{"compound": "Y₂Ni₂Si₂I", "space_group": "I4/mmm", "method": "r2SCAN+rVV10", "computed E_gap [eV]": 0.00}
{"compound": "MoSi₇Se₈S₈(100) surface", "space_group": "P1", "method": "r2SCAN+rVV10", "surface formation energy [J/m2]": 0.11}
{"compound": "RbTaTeO6", "space_group": "Imma", "system": "elements: metals", "method": "DFT (r2SCAN)", "ΔE for the lowest-energy site swap of two unlike atoms [eV]": 0.15}
{"compound": "SiSe2", "space_group": "P42/nmc", "method": "HSE06+D3", "computed minimum direct energy gap [eV]": 1.85, "computed E_gap with SO coupling [eV]": 1.82, "mass density [g/cc]": 4.32, "formation energy ΔE_cp relative to the most competing phases [meV atom⁻¹]": 34, "experiment": "SiSe2 (phase not stated): band gap = 2.4 eV, density = 3.665 g/cm³"}
{"compound": "Ti₂TaN₃", "space_group": "P3̄m1", "method": "DFT (r2SCAN)", "shear modulus of elasticity [GPa]": 174, "elastic modulus (E) [GPa]": 439}
{"compound": "ordered Mg₀.₁₂₅Zn₀.₈₇₅O", "space_group": "P3m1", "method": "an optimally tuned hybrid with spin-orbit coupling", "computed E_gap [eV]": 3.71}
{"compound": "Zr₂Ru₅Ga₂(191) surface", "space_group": "Cmcm", "method": "RPBE", "energy of nitrogen adsorption with the revised Perdew–Burke–Ernzerhof (RPBE) functional [eV]": -1.00}
{"compound": "CdSn₂₇O₄₂", "space_group": "R3", "method": "hybrid DFT (HSE06)", "computed E_gap with SO coupling [eV]": 2.80}
{"compound": "Ba₂CdO₃(010) surface", "space_group": "Imm2", "method": "HSE06, as a correction to r2SCAN+rVV10", "HSE06 depth of the valence band maximum below the vacuum level [eV]": 3.38, "HSE06 electron affinity of the most stable surface [eV]": 1.12}
{"compound": "SrSnF₆", "space_group": "P3̄1c", "method": "rev-vdW-DF2", "mass density [g/cc]": 3.86, "formation energy ΔE_cp relative to the most competing phases [meV atom⁻¹]": 17}
{"compound": "Ga4Sb3As", "space_group": "P3m1", "system": "(11-21) surface", "method": "r2SCAN+rVV10", "surface formation energy [J/m2]": 0.73}
{"compound": "Sc₃Ti₆N₈", "space_group": "P3̄1m", "system": "neutral N vacancy defect", "method": "r2SCAN with the RPA's correction", "RPA-corrected vacancy formation energy of the most electronegative element [eV]": 3.92}
{"compound": "Cr₁₁Fe₂Al", "space_group": "P4/mmm", "method": "DFT (r2SCAN)", "volume [Å³ per atom]": 12.8}
{"compound": "orthorhombic germanium monoselenide", "system": "neutral Se vacancy defect, Se-rich", "method": "r2SCAN+rVV10", "E_form [eV]": 2.46}
{"compound": "Hf2CuAl3", "space_group": "P63/mmc", "method": "DFT (r2SCAN)", "shear modulus of elasticity [GPa]": 97, "elastic modulus (E) [GPa]": 233}
{"compound": "Li₄₇TcO₂₃N", "space_group": "Pm", "method": "DFT (r2SCAN)", "remark": "the magnetic order is undecided", "total magnetic moment per atom [μ_B/atom]": 0.01}
{"compound": "Ga7TcSi7O24(PO4)", "space_group": "P1", "method": "DFT (r2SCAN)", "heat of formation [eV atom⁻¹]": -2.42}
{"compound": "La₄Ga₂O", "space_group": "I4/mmm", "method": "r2SCAN+rVV10", "volume [Å³ per atom]": 27.4}
{"compound": "ordered Ge₀.₁₂₅Si₀.₈₇₅C", "space_group": "P6₃mc", "method": "DFT (r2SCAN)", "shear modulus of elasticity [GPa]": 197, "elastic modulus (E) [GPa]": 456}
{"compound": "FeAl₆(111) surface", "space_group": "Cmcm", "method": "the study of adsorption in HSE06+D4 (starting from r2SCAN's structures)", "Cl* adsorption energy ΔE_ads (hybrid DFT, HSE06+D4) [eV]": -1.92}
{"compound": "ScTa2N3", "space_group": "P63/mmc", "method": "DFT (r2SCAN)", "bulk modulus B_0 [GPa]": 314}
{"compound": "chalcopyrite magnesium germanium phosphide", "method": "a fit to the RPA's screening (on r2SCAN's bands)", "inverse range of the dielectric screening [Å⁻¹]": 1.19}
{"compound": "Sc₄Ti₉C₁₁", "space_group": "C2/m", "method": "DFT (r2SCAN)", "mass density [g/cc]": 4.36, "formation energy ΔE_cp relative to the most competing phases [meV atom⁻¹]": 25, "electronic density of states at the Fermi level N(E_F) [per eV per atom]": 0.19}
{"compound": "BaNiP", "space_group": "Cmce", "system": "(310) surface, no spin", "method": "DFT (r2SCAN)", "electron work function [eV]": 1.87}
{"compound": "ZnSiAs2", "space_group": "P-42c", "method": "an optimally tuned hybrid (PBE-based)", "tuned percentage of short-range HF exchange [%]": 27.4, "mean-square spread of the Wannier orbital chosen for optimal tuning [Å²]": 3.20}
{"compound": "Li6CdZn5V5SbO24", "space_group": "P1", "system": "neutral O vacancy", "method": "DFT-PBEsol", "ΔM_tot per vacancy [μ_B]": 0.00}
{"compound": "Y₁₁Ge₁₀", "space_group": "I4/mmm", "method": "DFT (r2SCAN)", "average energy of a set of vacancies [eV]": 0.81}
{"compound": "Cu₅Mo₄O₁₂(110) surface", "space_group": "C2/m", "method": "DFT (r2SCAN)", "surface formation energy [J/m2]": 0.64}
{"compound": "YB₄ (yttrium tetraboride)", "space_group": "P4/mbm", "method": "DFT (r2SCAN)", "total magnetic moment per atom [μ_B/atom]": 0.00}
{"compound": "CuMoO₄ (copper(II) molybdate)", "space_group": "Imma", "method": "r2SCAN+U+rVV10", "bulk modulus B_0 [GPa]": 68, "experiment": "CuMoO4 (α, P-1): bulk modulus = 67 GPa (powder, second-order Birch-Murnaghan fit, B0' fixed at 4, high-pressure XRD)"}
{"compound": "Ge₅As₂Te₈", "space_group": "P3̄m1", "method": "r2SCAN+D4", "heat of formation [eV atom⁻¹]": 0.00}
{"compound": "K₈Ag₈Mg₈HfSn₇O₃₂", "space_group": "P1", "method": "r2SCAN+rVV10", "shear modulus of elasticity [GPa]": 41, "elastic modulus (E) [GPa]": 110}